Calculated properties

RPBE at r2SCAN's lattice gives the P_Si–O_C complex in 3C-SiC in F4̄3m, cubic (3C polytype, charge +1, C3v symmetry) an average O–Si bond length over 3 bonds to the defect O of 1.823 angstrom and an average P–C bond length over 3 bonds to the defect P of 1.841 angstrom.